First-principles data

compound  symmetry  system  theory  remark  result
Ga2Al5P4As3  P1  neutral Al vacancy (site 5 of 5), 28-atom cell, from the pure elements  vdW-DF2  doubtful: it includes the strain energy of another functional's geometry  energy of formation 4.54 eV
W2Co3Ni3  R32  -  HSE06  -  calculated band gap 0.00 eV